Computed values

OH adsorbed on Rh(211) with a precoverage of 9.4 CO nm⁻², in-plane cell area 1.07 nm²
functional: optB88-vdW//rev-vdW-DF2
remark: the same calculation in rev-vdW-DF2 missed its lab check on clean surfaces
formation energy (reference species: H2O(g), H2(g)): 0.00 eV
ΔE_ads relative to the clean surface (positive = weaker adsorption): 0.62 eV

Ga on Si's site near the interface of SiO2 on the polar faces of Al0.25Ga0.75N, 5.8 Å into the amorphous SiO2 from interface 2, the N face, (000-1), of Al0.25Ga0.75N against SiO2, at a site bonded to 4 O, Fermi level at the VBM of Al0.25Ga0.75N, against α-Ga and Si
functional: r2SCAN
remark: one site in one model; includes a wider rearrangement of the stack; not converged with the cell's size; not checked against measurements
defect formation energy E_f for q = +2: 5.45 eV

Al(CH3)2ClI on Al-terminated D0₂₃-ZrAl3(110)
functional: optB88-vdW//rev-vdW-DF2
remark: the same calculation in rev-vdW-DF2 missed its lab check
formation energy w.r.t. Al(s) + CH4(g) + HCl(g) + HI(g) + H2(g): -3.08 eV

Al(N(CH3)3) adsorbed on Al/Cu-terminated θ-CuAl2(101)
functional: r²SCAN+rVV10//rev-vdW-DF2
remark: the same calculation in rev-vdW-DF2 missed its lab check
formation energy relative to Al(s), CH4(g), NH3(g) and H2(g): 1.59 eV

interstitial hydrogen near the HfSiO4/Si(001) heterointerface, 0.2 Å into the amorphous HfSiO4 from interface 2, the lower (001) face of Si against HfSiO4, bonded to 1 O at charge +1, bonded to 1 Si at charge -1, Fermi level at the VBM of Si, against H2 molecules
functional: r2SCAN
remark: one site in one model; not checked against measurements
defect formation energy E_f for q = 0: 0.56 eV
defect formation energy E_f for q = -1: 1.04 eV

NH2 on O-precovered Ru(0001) (13.8 O/nm²), in-plane cell area 1.02 nm²
functional: r²SCAN+rVV10//rev-vdW-DF2
remark: the same calculation in rev-vdW-DF2 missed its lab check on clean surfaces; the layer rearranges into a higher form than its reference, and a lower one may exist
formation energy (reference species: NH3(g), H2(g)): 0.22 eV
ΔE_ads relative to the clean surface (positive = weaker adsorption): 1.04 eV

O vacancy near the interface of monoclinic HfO2 with its (001) face on amorphous SiO2, 1.5 Å into the monoclinic HfO2 from interface 1, at a site bonded to 3 Hf, Fermi level at the VBM of monoclinic HfO2, against O2 molecules
functional: HSE06
remark: one site in one model; a lower state of another sort isn't counted; not checked against measurements
defect formation energy E_f for q = +2: -0.52 eV

OH adsorbed on Si-terminated TaSi2(10-12) precovered with 11.8 O per nm², 1.53 nm² cell
functional: r²SCAN+rVV10//rev-vdW-DF2
remark: the same calculation in rev-vdW-DF2 missed its lab check on clean surfaces; the surface itself rearranges; the layer rearranges into a lower form than its reference; the layer has a lower arrangement that the search missed
formation energy (reference species: H2O(g), H2(g)): -2.34 eV
ΔE_ads relative to the clean surface (positive = weaker adsorption): -1.07 eV

interstitial oxygen near the interface of amorphous Al2O3 on (-201) β-Ga2O3, 0.7 Å into the β-Ga2O3 from interface 1, bonded to 3 Ga at charge +1, bonded to 3 Ga at charge -2, Fermi level at the VBM of β-Ga2O3, against O2 molecules
functional: HSE06
remark: one site in one model; not converged with the cell's size; its depth differs with its charge; not checked against measurements
defect formation energy E_f for q = -2: 8.54 eV

Ni(cyclo[CCHCHCHCH])(NO) adsorbed on Ni/Si-terminated NiSi(010) (axes b < a < c)
functional: r²SCAN+rVV10//rev-vdW-DF2
remark: the same calculation in rev-vdW-DF2 missed its lab check; an adsorbate's ring lies on the surface, and has nearly left its metal
formation energy w.r.t. Ni(s) + CH4(g) + NH3(g) + H2O(g) + H2(g): 7.38 eV

a-In-Zn-O (In:Zn = 2:1) containing an O_i defect, at a site where it rests at charge 0 as a peroxide ion, with O bonded to In at 2.21 Å, In at 2.27 Å, In at 2.27 Å, and O bonded to In at 2.09 Å, In at 2.36 Å, In at 2.64 Å, Fermi level at the conduction band minimum, against ½O2
functional: HSE06 (relaxed in HSE06)
remark: a learned potential made the glass; not checked against measurements, and a related check on crystals missed; one site in one model; includes a lasting rearrangement of the glass
E^f (q = -1): 0.53 eV
E^f (q = -2): -0.63 eV

interstitial O defect in the near-interface region of a SiO2/4H-SiC(11-20) stack, 1.1 Å into the 4H-SiC from interface 2, bonded to 2 Si at charge 0, bonded to 2 Si at charge -2, Fermi level at the VBM of 4H-SiC, against O2 molecules
functional: HSE06
remark: one site in one model; its rebonding leaves an atom further out short of a bond; not converged with the cell's size; its depth differs with its charge; not checked against measurements
defect formation energy E_f for q = -2: 4.56 eV

a P vacancy near the interface of HfO2 on In-terminated InP(001), 8.0 Å into the InP from interface 1, the upper cation-terminated (001) face of InP against HfO2, at a site bonded to 4 In, Fermi level at the VBM of InP, against black P
functional: HSE06
remark: one site in one model; not converged with the cell's size; not checked against measurements
defect formation energy E_f for q = +3: 1.31 eV
defect formation energy E_f for q = +2: 1.75 eV
defect formation energy E_f for q = +1: 1.76 eV

O interstitial defect in amorphous InGaZnO4, at a site where it rests at charge 0 as a peroxide ion, with O bonded to Ga at 2.00 Å, Zn at 2.28 Å, and O bonded to Ga at 1.93 Å, Zn at 2.14 Å, In at 2.43 Å, Fermi level at the conduction band minimum, against ½O2
functional: r2SCAN
remark: a learned potential made the glass; not checked against measurements, and a related check on crystals missed; a single hole may be bound too weakly; one site in one model
E^f (q = -1): -0.23 eV

CN adsorbed on the Al(CH3)-precovered (6.6 nm⁻²), Al/Co-terminated CoAl(110) surface, in-plane cell area 0.91 nm²
functional: RPBE//rev-vdW-DF2
remark: the same calculation in rev-vdW-DF2 missed its lab check on clean surfaces; the program warned about an electronic state
formation energy relative to CH4(g), NH3(g) and H2(g): 3.18 eV
ΔE_ads relative to the clean surface (positive = weaker adsorption): 0.95 eV

C adatom on Ir(111) precovered with 3.9 N atoms per nm², in-plane cell area 1.03 nm²
functional: optB88-vdW//rev-vdW-DF2
remark: the same calculation in rev-vdW-DF2 missed its lab check on clean surfaces
formation energy (reference species: CH4(g), H2(g)): 2.07 eV
ΔE_ads relative to the clean surface (positive = weaker adsorption): 0.61 eV

interstitial H near the SiO2/Si0.5Ge0.5(001) interface, with the Si0.5Ge0.5 strained to Si, 8.6 Å into the Si0.5Ge0.5 from interface 1, bonded to 1 Ge + 1 Si at charge +1, bonded to 1 Si at charge -1, Fermi level at the VBM of Si0.5Ge0.5, against H2 molecules
functional: r2SCAN
remark: one site in one model; includes a wider rearrangement of the stack; not checked against measurements
defect formation energy E_f for q = +1: 1.45 eV
defect formation energy E_f for q = 0: 1.74 eV

NH adsorbed on the Al-terminated Ni2Al3(10-11) surface
functional: RPBE//rev-vdW-DF2
remark: the same calculation in rev-vdW-DF2 missed its lab check
formation energy (reference species: NH3(g), H2(g)): -0.84 eV

an O vacancy in amorphous In-Al-Zn oxide (In:Al:Zn = 3:1:2), mean over sites, Fermi level at the conduction band minimum, against ½O2
functional: HSE06
remark: a learned potential made the glass; not checked against measurements
E^f (q = +2): 2.99 eV

SiH2I on Co/Si-terminated CoSi(100) with 1.3 iPr-amd nm⁻² preadsorbed, 1.56 nm² cell, iPr-amd: N,N'-diisopropylacetamidinate
functional: optB88-vdW//rev-vdW-DF2
remark: the same calculation in rev-vdW-DF2 missed its lab check on clean surfaces
formation energy relative to SiH4(g), HI(g) and H2(g): -2.69 eV

interstitial molecular O2 in amorphous In-Ga-Zn-O with In:Ga:Zn of 3:1:2, at a site beside a void where it rests at charge 0 as a triplet O2 molecule, O–Zn bonds of 2.27 Å and 2.13 Å, Fermi level at the conduction band minimum, against O2 gas
functional: HSE06 (relaxed in HSE06)
remark: a learned potential made the glass; not checked against measurements, and a related check on crystals missed; without dispersion; one site in one model; includes a lasting rearrangement of the glass
E^f (q = -1): 0.47 eV
E^f (q = -2): 0.17 eV

CHCHCH adsorbed on the Pt (111) facet
functional: RPBE//rev-vdW-DF2
remark: the same calculation in rev-vdW-DF2 missed its lab check
formation energy (reference species: CH4(g), H2(g)): 4.06 eV

interstitial hydrogen near the Si2N2O/Si(001) heterointerface, 8.4 Å into the Si from interface 1, bonded to 2 Si when charged +1 and to 1 Si when charged -1, Fermi level set to the Si valence-band maximum, relative to H2 molecules
functional: HSE06
remark: one site in one model; not checked against measurements
defect formation energy E_f for q = +1: 0.81 eV
defect formation energy E_f for q = 0: 1.79 eV
defect formation energy E_f for q = -1: 2.48 eV

interstitial Ga near the interface of amorphous Al2O3 on amorphous InGa3Zn2O8, 1.8 Å into the amorphous InGa3Zn2O8 from interface 1, bonded to 4 O at charge +3, bonded to 3 O + 1 Zn at charge +1, Fermi level at the VBM of amorphous InGa3Zn2O8, against α-Ga
functional: r2SCAN
remark: one site in one model; includes a wider rearrangement of the stack; not converged with the cell's size; an unsure charge correction; its depth differs with its charge; not checked against measurements
defect formation energy E_f for q = +3: -5.43 eV